DFT results

With PBEsol+SOC, we obtain for the (001) surface of PdPt$_{2}$Fe$_{3}$ in P2/m, No. 10 (thickness t = 6.5 Å) an electronic DOS in a window of about ±0.2 eV centered on the Fermi energy of 0.934 states/eV per atom, a largest atomic spin magnetic moment of 2.992 Bohr magnetons and a highest atom-resolved orbital moment m$_{L}$ in absolute value of 0.110 Bohr magnetons.
Calculations on Ru$_{2}$SrGe$_{2}$ in I4/mmm, No. 139 with OFR2 yield an electronic DOS in a window of about ±0.2 eV centered on the Fermi energy of 0.427 states/eV per atom.